At the HSE06 level, the Cu_Ti defect in anatase titanium dioxide in #141 (spin state with total moment 2 μB for defect charge -1 and 1 μB for defect charge -2) (remark: such values missed their lab check) shows a relaxation energy (charge -1, from the geometry of charge -2) of 1.10 eV, a Huang Rhys factor (charge -1, from the geometry of charge -2) of 23, an effective phonon energy (charge -1, along the -1/-2 configuration coordinate) of 43 meV, a relaxation energy (charge -2, from the geometry of charge -1) of 0.95 eV, a Huang Rhys factor (charge -2, from the geometry of charge -1) of 23 and an effective phonon energy (charge -2, along the -1/-2 configuration coordinate) of 34 meV.
At the DD-r2SCAN level, the v_Sn defect in rutile tin dioxide (spin state with total moment 1 μB for defect charge -3 and 0 μB for defect charge -4) (remark: an unsure charge correction; such values missed their lab check) shows a relaxation energy (charge -3, from the geometry of charge -4) of 1.27 eV, a Huang Rhys factor (charge -3, from the geometry of charge -4) of 36, an effective phonon energy (charge -3, along the -3/-4 configuration coordinate) of 31 meV, a relaxation energy (charge -4, from the geometry of charge -3) of 1.41 eV, a Huang Rhys factor (charge -4, from the geometry of charge -3) of 37 and an effective phonon energy (charge -4, along the -3/-4 configuration coordinate) of 34 meV.
At the DD-r2SCAN level, Cd on Si's site in diamond cubic Si in Fd-3m (net spin 3 μB at charge +1 and 2 μB at charge 0) (remark: the spin is unsure; such values missed their lab check) shows a relaxation energy (charge +1, from the geometry of charge 0) of 0.12 eV, a Huang Rhys factor (charge +1, from the geometry of charge 0) of 5.2, an effective phonon energy (charge +1, along the +1/0 configuration coordinate) of 22 meV, a relaxation energy (charge 0, from the geometry of charge +1) of 0.13 eV, a Huang Rhys factor (charge 0, from the geometry of charge +1) of 5.3 and an effective phonon energy (charge 0, along the +1/0 configuration coordinate) of 23 meV.
According to DD-r2SCAN, the Cr_In defect in zincblende indium phosphide in #216 (spin state with total moment 2 μB for defect charge +1 and 3 μB for defect charge 0) (remark: may be a broken-symmetry spin state; such values missed their lab check) has a relaxation energy (charge +1, from the geometry of charge 0) of 0.18 eV, a Huang Rhys factor (charge +1, from the geometry of charge 0) of 11, an effective phonon energy (charge +1, along the +1/0 configuration coordinate) of 15 meV, a relaxation energy (charge 0, from the geometry of charge +1) of 0.21 eV, a Huang Rhys factor (charge 0, from the geometry of charge +1) of 12 and an effective phonon energy (charge 0, along the +1/0 configuration coordinate) of 16 meV.
At the HISS level, the Re_Al defect in alpha-alumina (spin state with total moment 1 μB for defect charge -1 and 0 μB for defect charge -2) (remark: such values missed their lab check) shows a relaxation energy (charge -1, from the geometry of charge -2) of 1.24 eV, a Huang Rhys factor (charge -1, from the geometry of charge -2) of 20, an effective phonon energy (charge -1, along the -1/-2 configuration coordinate) of 53 meV, a relaxation energy (charge -2, from the geometry of charge -1) of 1.24 eV, a Huang Rhys factor (charge -2, from the geometry of charge -1) of 20 and an effective phonon energy (charge -2, along the -1/-2 configuration coordinate) of 52 meV.
At the DD-r2SCAN level, F on N's site next to Sc on Ga's site in wurtzite GaN in P63mc (net spin 1 μB at charge +1 and 0 μB at charge 0) (remark: one charge is never the lowest (negative U); it has rearranged away from the named sites; such values missed their lab check) shows a relaxation energy (charge +1, from the geometry of charge 0) of 1.25 eV, a Huang Rhys factor (charge +1, from the geometry of charge 0) of 49, an effective phonon energy (charge +1, along the +1/0 configuration coordinate) of 23 meV, a relaxation energy (charge 0, from the geometry of charge +1) of 0.97 eV, a Huang Rhys factor (charge 0, from the geometry of charge +1) of 38 and an effective phonon energy (charge 0, along the +1/0 configuration coordinate) of 23 meV.
At the HSE06 level, a nearest-neighbor v_O–v_Hf pair in monoclinic hafnium oxide (3-fold Hf-coordinated O site, mean distance 2.08 Å, total magnetic moment 0 μB for q = -2 and 1 μB for q = -3, metastable configuration for q = -3) (remark: from an extrapolated curve; such values missed their lab check) shows a relaxation energy (charge -3, from the geometry of charge -2) of 1.33 eV and a Huang Rhys factor (charge -3, from the geometry of charge -2) of 44.
According to HISS, the Ir_Al defect in wurtzite aluminum nitride (spin magnetic moments of 2 and 1 μB in charge states -2 and -3, respectively, metastable in charge state -3) (remark: such values missed their lab check) has a relaxation energy (charge -2, from the geometry of charge -3) of 0.91 eV, a Huang Rhys factor (charge -2, from the geometry of charge -3) of 35, an effective phonon energy (charge -2, along the -2/-3 configuration coordinate) of 21 meV, a relaxation energy (charge -3, from the geometry of charge -2) of 0.82 eV, a Huang Rhys factor (charge -3, from the geometry of charge -2) of 29 and an effective phonon energy (charge -3, along the -2/-3 configuration coordinate) of 22 meV.